DFT results

According to HSE06, Li substituting for Pd (site 6 of 7) in Pd13B2 (P-1) (1-in-26 replacement) has a substitution energy E_sub of -0.77 eV.
At the r2SCAN level, Pb substituting for Sn in wurtzstannite copper zinc tin sulphide (1-in-4 replacement) shows a substitution energy E_sub of 0.82 eV.
According to PBEsol, Si substituting for O in ferroelectric lithium metatantalate (R3c) (1-in-24 replacement) has a substitution energy E_sub of 8.87 eV.
According to r²SCAN+SOC, Pb substituting for In in La3RhPt2In3 (P31m) (1 in 9) (remark: doubtful: it includes the strain energy of another functional's geometry) has a substitution energy E_sub of 0.11 eV.
At the r2SCAN level, Rh substituting for Cd in cadmium germanium diphosphide chalcopyrite (1-in-8 replacement) shows a substitution energy E_sub of 0.35 eV.
According to HSE06, Ca substituting for Y in YCuO3 (Pnma) (1-in-8 replacement) (remark: doubtful: it includes the strain energy of another functional's geometry) has a substitution energy E_sub of 7.69 eV.
At the BEEF-vdW level, S substituting for P in BaSrPd2P2 (P-3m1) (1-in-8 replacement) (remark: doubtful: it includes the strain energy of another functional's geometry) shows a substitution energy E_sub of -1.05 eV.
At the SCAN+rVV10 level, Zn substituting for Cu in stannite-type copper cobalt tin selenide (1-in-8 replacement) (remark: doubtful: it includes the strain energy of another functional's geometry) shows a substitution energy E_sub of -0.48 eV.
At the SOGGA level, Nb substituting for Sc in ScZrSnC (P-3m1) (1 in 8) (remark: doubtful: it includes the strain energy of another functional's geometry) shows a substitution energy E_sub of -0.10 eV.
At the PBEsol level, O substituting for N (next to 4 Al and 2 In) in Sc2InAl3N6 (Pmm2) (1-in-24 replacement) (remark: doubtful) shows a substitution energy E_sub of -2.32 eV.
At the optB88-vdW level, Zn substituting for Ga (site 4 of 4) in Ga4Al3N7 (Cm) (1-in-8 replacement) (remark: doubtful: it includes the strain energy of another functional's geometry) shows a substitution energy E_sub of 2.34 eV.
At the HSE06 level, Ge substituting for Ti in AlB2-type titanium diboride (1-in-8 replacement) shows a substitution energy E_sub of 7.84 eV.
According to r²SCAN+D3(BJ), Al substituting for Bi (next to 3 S) in sulphotsumoite (Bi3Te2S) (1-in-18 replacement) has a substitution energy E_sub of -0.82 eV.
According to PBEsol, Pd substituting for Ni in HfCoNiIn (F-43m) (1 in 8) has a substitution energy E_sub of -0.35 eV.
According to PET-OMat-S (machine-learned potential), As substituting for Te in Rb5NaO2Te (P4/mmm) (1-in-4 replacement) has a substitution energy E_sub of 2.64 eV.
According to PBEsol, Sb substituting for Se in Cd5Se2Te3 (Cm) (1-in-6 replacement) has a substitution energy E_sub of 1.92 eV.
At the r2SCAN level, Y substituting for vanadium in zircon-type scandium orthovanadate (1-in-6 replacement) shows a substitution energy E_sub of 3.16 eV.
According to r2SCAN, Be substituting for Cu in Cu3AsS4 (P-43m) (1-in-12 replacement) has a substitution energy E_sub of -1.13 eV.
According to SevenNet-0 (machine-learned potential), V substituting for Cr in Sc2CrIr5B2 (P4/mbm) (1 in 4) has a substitution energy E_sub of -0.58 eV.
According to r2SCAN, C substituting for P in BaV2P2 (I4/mmm) (1-in-10 replacement) has a substitution energy E_sub of 1.81 eV.
At the PBEsol level, Pb substituting for Ag in chalcopyrite silver thioaluminate (1-in-8 replacement) shows a substitution energy E_sub of 1.81 eV.
According to PBEsol, N substituting for O (site 2 of 2) in TiSn2O6 (P4_2/mnm) (1-in-24 replacement) has a substitution energy E_sub of 4.72 eV.
At the HSE06 level, Sb substituting for Te (next to 3 Pb and 3 Sn) in Pb3Sn2HgTe6 (P-1) (1-in-18 replacement) (remark: doubtful: it includes the strain energy of another functional's geometry) shows a substitution energy E_sub of 1.11 eV.
At the rVV10 level, Br substituting for S (site 4 of 4) in Ta2NbWS8 (Pmm2) (1-in-32 replacement) shows a substitution energy E_sub of -0.10 eV.
At the HSE06 level, P substituting for Se (next to 2 Pb and 4 Sn) in PbSnSe2 (P-1) (1-in-12 replacement) (remark: doubtful: it includes the strain energy of another functional's geometry) shows a substitution energy E_sub of 1.19 eV.
According to HSE06+D3(BJ), I substituting for Se in Mo2S2SeTe (P-6m2) (1-in-6 replacement) (remark: doubtful: it includes the strain energy of another functional's geometry) has a substitution energy E_sub of 1.76 eV.
According to r2SCAN, Co substituting for In in hexagonal indium mononitride (1-in-18 replacement) has a substitution energy E_sub of 1.86 eV.
At the WC level, Zr substituting for La in La2FeSnO6 (R-3) (1-in-6 replacement) (remark: not the ground state; doubtful: it includes the strain energy of another functional's geometry) shows a substitution energy E_sub of 0.25 eV.
According to SevenNet-0 (machine-learned potential), Na substituting for Sr in orthorhombic SrCuO2 (1-in-8 replacement) has a substitution energy E_sub of 2.77 eV.
At the PBEsol level, Bi substituting for Nb in CuAu-type NbIr (1-in-16 replacement) shows a substitution energy E_sub of 2.12 eV.
According to LDA, Ga substituting for Rh in Ti2Rh (I4/mmm) (1-in-9 replacement) has a substitution energy E_sub of 1.23 eV.
According to LDA, Te substituting for P (site 4 of 4) in B3P2Sb (P3m1) (1 in 16) (remark: doubtful: it includes the strain energy of another functional's geometry) has a substitution energy E_sub of 2.88 eV.